Calculated properties

r²SCAN run on 4H-silicon carbide, complex formed by vanadium substituting for Si and Sc substituting for Si, kk configuration on Si sites, total magnetic moment 0 μ_B for q = 0 and 1 μ_B for q = -1, metastable configuration for q = 0 (remark: such values missed their lab check) finished: spectral width of the emission at T = 0 K (e⁻ capture, initial q = 0) = 0.39 eV, PL FWHM (0 K, hole capture, initial charge -1) = 0.39 eV
RPBE on r2SCAN+rVV10 geometries run on PbTiO3(001) slab in the tetragonal P4mm phase between two O-terminated IrO2(110) contacts held at equal potential, 11 cation planes thick, ending in PbO, rutile IrO2 strained to fit the film, single domain (remark: the same calculation in HSE06 missed its lab check; an electrode reconstructed; an interface reacted) finished: Φn (P pointing away from the interface) = 1.14 eV, Schottky barrier for electrons ΦBn (P toward the contact) = 0.77 eV, φBp at the interface where P points from the electrode into the film = 0.62 eV, hole Schottky barrier height with polarization pointing toward the interface = 0.99 eV
transition-state theory with Eckart tunneling on PW6B95-D3(BJ)//ωB97X-D3(BJ) run on gas-phase protolysis RuCp2 + HBr → RuCpBr + CpH (remark: the same calculation in ωB97M-V missed its lab check on rates) finished: base-10 logarithm of the limiting high-pressure rate constant k∞ in cm³ molecule⁻¹ s⁻¹ at 100 °C = -30.9, base-10 logarithm of the limiting high-pressure rate constant k∞ in cm³ molecule⁻¹ s⁻¹ at 200 °C = -26.8, base-10 logarithm of the limiting high-pressure rate constant k∞ in cm³ molecule⁻¹ s⁻¹ at 300 °C = -24.3, base-10 logarithm of the limiting high-pressure rate constant k∞ in cm³ molecule⁻¹ s⁻¹ at 400 °C = -22.5
r2SCAN on r2SCAN+rVV10 geometries run on silanol-terminated SiO2 (α-cristobalite, (101) face) with 4.9 single ≡Si–OH sites per nm², adsorbed product of the step O-H* + Mn(EtCp)2 → O-Mn(EtCp)* + EtCpH, θ = 0.61 nm⁻² (remark: the product may have lower forms) finished: adsorbate-induced vacuum level shift relative to the adsorbate-free surface = -0.09 eV
LAK on r2SCAN geometries run on amorphous ternary oxide containing indium and gallium in a mole ratio of 1 to 2, O atom (bonded to 1 In and 2 Ga at 1.83 to 2.14 Å), defect-free quenched configuration #3 (remark: such values missed their lab check; a learned potential made the glass) finished: nuclear quadrupole coupling constant C_Q of ¹⁷O = 4.63 MHz
GGA-PBEsol run on one N adatom on adsorbate-free anatase TiO2(101) (remark: the same calculation in r2SCAN+rVV10 missed its lab check on barriers) finished: activation energy for surface diffusion by hopping, second-lowest-barrier direction = 2.712 eV
HSE06+D3(BJ) run on interstitial O near the interface of amorphous HfO2 on monolayer MoS2, 0.2 Å into the monolayer MoS2 from interface 2, bonded to 1 Hf + 1 S at charge 0, bonded to 1 H + 2 Hf at charge -2 (remark: one site in one model; a metastable level; the defect moves or rebonds away from this site; its depth differs with its charge; this method missed its lab check) finished: ε(-1/-2) − E_VBM (monolayer MoS2) = 1.75 eV, (-1/-2) transition level below the conduction band minimum of monolayer MoS2 = 0.37 eV, defect level (-1/-2) above EV of a-HfO2 = 2.66 eV, CTL (-1/-2) depth below the a-HfO2 CBM = 2.89 eV
rev-vdW-DF2 run on surface AlH(CH3)2 splitting into AlH(CH3) and CH3, all adsorbed, on Al/Ni-terminated NiAl(110) precovered with 2.4 acac per nm², 1.64 nm² cell, acac: acetylacetonate (remark: this method missed its lab check on clean surfaces' barriers; an adsorbed state may be short-lived) finished: forward activation barrier from the adsorbed reactant = 0.38 eV
ωB97M-V/SMD//B3LYP-D4 run on second transition state in the aqueous oxidation of the Ge-Ge bond of Ge(GeH3)2(OH)-GeH3 (a cluster model of germanium) by peracetic acid with HF, 3 further explicit waters, etchant at 1 mol/L, its parts already together, multistep oxidation; at this point: 2 Ge-O bonds form, Ge-Ge breaks and O-O breaks (remark: probably too high, as this functional overestimates saddles with a long O-O bond) finished: WBI(Ge–Ge_leaving) = 0.69, IAO partial charge of the central Ge = 0.52 e, charge of the departing Ge atom in the intrinsic atomic orbital basis = 0.35 e, Wiberg bond order (WBO) of the forming germanium–oxygen bond = 0.07
LAK on r2SCAN geometries run on amorphous ternary oxide containing gallium and zinc in a mole ratio of 1 to 1, Ga atom (bonded to 4 O; 3.97 Å from the defect) at interstitial H (charge -1; as H on metal; nearest metals Zn at 1.6 Å, Zn at 1.8 Å, Ga at 2.8 Å, Zn at 2.9 Å and Zn at 2.9 Å) (remark: such values missed their lab check; a learned potential made the glass; usually not the lowest form at this charge; the sign means little, as η is near 1) finished: C_Q (e²qQ/h) of ⁷¹Ga = -21.6 MHz
LC-ωPBE-D3(BJ)/SMD//B3LYP-D4 run on the aqueous cleavage of the Si-Si bond of Si(OH)F-Si on an edge of a ten-atom cage cut from silicon and capped with H, as on a (100) face (a cluster model of silicon) by F⁻ with NH4⁺, 3 further explicit waters, etchant at 1 mol/L, its parts already together, associative path (remark: this method missed its lab check) finished: largest free energy barrier at 25 °C measured from the reactants or any preceding minimum = 50.8 kJ mol⁻¹, log10(k_Eyring/s⁻¹) per bond at 25 °C with 1 mol/L pre-associated etchant = 3.9
r²SCAN run on vacancy-compensated Gd-doped HfO2 in the antipolar Pbca structure, 6.25% Gd on cation sites, 1.56% V_O on O sites, epitaxially strained to the (001) plane of the polar phase at -1% biaxial strain, in its own lowest-energy orientation, single Hf30Gd2O63 SQS (remark: not checked against measurements) finished: energy above the polar Pca2_1 film = -17.1 meV per formula unit
r2SCAN-D4/SMD//B3LYP-D4 run on cleavage by aqueous HF of the Ti–N bond in a TiF3-NHTi(OH)3 cluster modeling the oxidized surface of titanium nitride, 3 additional explicit water molecules, 1 M etchant, pathway in which the metal first binds the incoming group (remark: this method missed its lab check; includes the metal's uptake of water; the metal may hold too few waters; forms with a further bridge, which can be much lower, were left out) finished: ΔG of the reactant complex vs. separated reactants (25 °C) = -73.8 kJ mol⁻¹, ΔG_TS1 referenced to the separate reactants (Ti–F bond making and H transfer, T = 25 °C) = -51.9 kJ mol⁻¹, relative free energy of the pre-cleavage intermediate carrying a new non-aqua ligand on the metal (25 °C, sum of isolated reactants set to zero) = -113.6 kJ mol⁻¹, G(TS2) − G(separated reactants) for the Ti–N bond-breaking step at 25 °C = -79.7 kJ mol⁻¹, Gibbs free energy of the product complex relative to the separated reactants at 25 °C = -167.6 kJ mol⁻¹
RPBE run on isolated Pt adatom on strained Ta(110) (in-plane εxx = εyy = −3%) (remark: not checked against measurements) finished: surface migration energy by the hopping mechanism, easiest direction = 0.605 eV
rev-vdW-DF2//r2SCAN+rVV10 run on clean Si(001)-2×1, reaction Ge2H6(g) → Ge2H5* + H* (dissociative adsorption) at neighbouring atoms of two dimers in one row (bare Ge and bare Ge), 2.36 nm² cell (remark: r2SCAN+rVV10 missed its lab check on barriers) finished: forward reaction barrier from the adsorbed state = 0.42 eV
DD-r2SCAN run on wurtzite GaN (space group P63mc), Mg on Ga's site next to a vacancy of N, net spin 0 μB at charge +2 and 1 μB at charge +1 (remark: one charge is never the lowest (negative U)) finished: ΔQ (+2/+1) = 3.73 amu^½ Å, maximum atomic displacement between charge states +2 and +1 = 0.24 angstrom
r2SCAN+rVV10 run on β-Si3N4(0001) with 6.0 NH2 and 6.0 NH per nm², reaction N-H* + Co(iPr-amd)2 → N-Co(iPr-amd)* + HiPr-amd (first ligand exchange; iPr-amd = N,N'-diisopropylacetamidinato), 1.50 nm² cell (remark: not checked against measurements) finished: energy cost of desorbing the gaseous product from the surface = 1.02 eV
HSE run on h-boron nitride, Si_B-Be_B pair, at the measured lattice, charge -1, spin 1/2, about C1 symmetry, nucleus: Be with 3 N at 1.54 to 1.58 Å, part of the defect, 2.51 Å from the atom with the most spin (remark: this charge is never the stable one) finished: smallest in absolute value of the three ⁹Be principal hyperfine couplings = -0.50 MHz, middle in absolute value of the three ⁹Be principal hyperfine couplings = 0.62 MHz, principal ⁹Be hyperfine coupling largest in magnitude = 0.95 MHz
r2SCAN+rVV10 on rescaled r2SCAN geometries run on tetragonal niobium trialuminide (NbAl3) (space group I4/mmm, No. 139), B trapped at a vacancy of Al, lowest-energy V_Al site, B coordination: 4 Nb + 8 Al, incl. E_f(V_Al), μ_B from B2H6 with H2 released, μ_Al from pure Al (remark: not checked against measurements) finished: solution energy without ZPE correction = 1.96 eV, E_sol incl. r2SCAN ZPE = 1.56 eV
r2SCAN+rVV10 on rev-vdW-DF2 geometries run on bare CoSi2(111), ending in a Si-Co-Si trilayer, ordered monolayer of the thiol C12H26S (R-SH → RS* + ½ H2, R = dodecyl), 3.28 molecules per nm², 2 per cell (remark: this kind of calculation missed its lab check; such changes were mostly too negative) finished: work function shift relative to the uncoated surface = -1.65 eV
HSE06 on r2SCAN geometries run on amorphous ternary oxide containing indium and zinc in a mole ratio of 1 to 1, In atom (bonded to 5 O; 3.19 Å from the defect) at interstitial H (charge -1; as a hydroxyl; nearest metals In at 2.2 Å, Zn at 2.3 Å, Zn at 2.3 Å, Zn at 2.5 Å and Zn at 2.8 Å) (remark: such values missed their lab check, which had only other elements; a learned potential made the glass; it may ionize in a larger cell; metals trap two of the electrons, and in HSE06 such forms are almost never as stable as charge +1) finished: ¹¹⁵In quadrupole coupling C_Q (eQV_zz/h) = -207 MHz
HSE06 on r2SCAN geometries run on a-InGaZnO4 at a low density of 4.75 g/cm³, O vacancy holding one H (charge 0; as H on metal; the missing O was bonded to 2 In and 1 Zn; nearest metals In at 1.6 Å, Zn at 2.4 Å, In at 2.4 Å, Ga at 3.0 Å and In at 3.7 Å) (remark: not checked against measurements; a learned potential made the glass; it may ionize in a larger cell; this form is never the stable one in HSE06) finished: standard deviation of the complete electron paramagnetic resonance line shape from hyperfine coupling to indium, gallium and hydrogen nuclei = 317.6 mT, standard deviation σ of the entire In, Ga and H hyperfine pattern in ESR after removing the nucleus with the largest contribution = 78.2 mT, spin participation number divided by the number of atoms in the cell (N ≈ 170) = 0.047
HSE run on argutite (germania), Tc_Ge defect, charge +2, spin 1/2, about D2h symmetry, nucleus: O with 1 Tc at 1.88 Å and 2 Ge at 1.92 to 1.99 Å, 1.88 Å from the atom with the most spin, mean of 4 alike finished: ¹⁷O hyperfine coupling (Axx + Ayy + Azz)/3 = 2.27 MHz, anisotropic part b of the ¹⁷O hyperfine interaction (A∥ = a_iso + 2b) = -6.46 MHz, ¹⁷O quadrupolar coupling constant CQ = 2.60 MHz, electric field gradient asymmetry parameter = 0.31, local spin population from Voronoi analysis = 0.019 electrons, net p-electron spin within the atom's projector augmented-wave sphere = -0.004 electrons
LAK on r2SCAN geometries run on amorphous ternary oxide containing indium and gallium in a mole ratio of 2 to 1, In atom (bonded to 6 O at 2.11 to 2.27 Å), defect-free quenched configuration #7 (remark: such values missed their lab check, which had only other elements; a learned potential made the glass) finished: ¹¹⁵In quadrupole coupling C_Q (eQV_zz/h) = -135 MHz
r2SCAN+rVV10 run on w-ZnO:Cd with Cd at 8.33% of cation sites, (0001) film, in-plane biaxial strain -1%, a single quasi-random Zn44Cd4O48 configuration (remark: not checked against measurements) finished: piezoelectrically stiffened longitudinal sound velocity along the c axis = 6.45 km s⁻¹
r2SCAN with semicore states run on amorphous In-Ga-Zn-O (In:Ga:Zn = 3:1:1), In atom (bonded to 6 O at 2.08 to 2.59 Å), defect-free quenched configuration #8 (remark: such values missed their lab check, which had only other elements; a learned potential made the glass) finished: ¹¹⁵In quadrupole coupling C_Q (eQV_zz/h) = 244 MHz
r²SCAN run on interstitial Ni in amorphous La2Hf2O7, total cell charge 0, mean over cells of the lowest-energy site (remark: this method missed its lab check; a learned potential made the glass) finished: NN distance around Ni = 1.79 angstrom
r2SCAN on HSE06 geometries run on cubic diamond (carbon), Li_C defect, charge -2, spin 1/2, about C3v symmetry, nucleus: C with 4 C at 1.53 to 1.55 Å, 2.4 Å from the atom with the most spin, mean of 3 alike (remark: in a test radical the isotropic part was over 25% off the all-electron value) finished: isotropic HFCC for ¹³C = 29.0 MHz, ¹³C anisotropic hyperfine parameter b (A∥ = a + 2b) = 4.21 MHz
r2SCAN-D4//ωB97X-D3(BJ) run on the gas-phase reaction Ru(acac)2(CO) + cyclo[NHSiH2NHSiH2] → RuH(cyclo[NSiH2NHSiH2])(acac)2(CO), second reactant: a molecular model of a silazane ring of two Si; surface modeled: silicon nitride; acac: acetylacetonate (remark: not checked against measurements; a structure keeps a stray imaginary mode) finished: H(TS) − H(separated reactants) at 298 K on the singlet (S = 0) surface = 154.0 kJ mol⁻¹
DD-RSH-CAM run on cubic ordered Mg0.75Cd0.25Te (space group P-43m, No. 215), Re_Cd defect, ordered alloy finished: spectral width of the emission at T = 300 K (e⁻ capture, initial q = +1) = 0.37 eV
ωB97X-D3(BJ) run on product complex of the gas-phase ligand exchange Ti(N(CH3)2)3Cp + AlCl3 → Ti(N(CH3)2)3Cl + AlCpCl2, calculated as a singlet finished: entropy relative to the separated reactants at 298 K and 1 bar = -175.7 J/(mol K), internuclear distance R(Ti–Cl) of the additional bond between the two reactant fragments = 2.71 angstrom, Mayer bond order of the extra titanium–chlorine bond connecting the two reactant fragments = 0.40, net Hirshfeld charge on the first reactant moiety = 0.08 e
LAK on r2SCAN geometries run on amorphous ternary oxide containing indium and zinc in a mole ratio of 1 to 3, Zn atom (bonded to 4 O at 1.94 to 2.07 Å) (the lower in coupling of 2 such), defect-free quenched configuration #5 (remark: such values missed their lab check; a learned potential made the glass) finished: ⁶⁷Zn C_Q = -15.7 MHz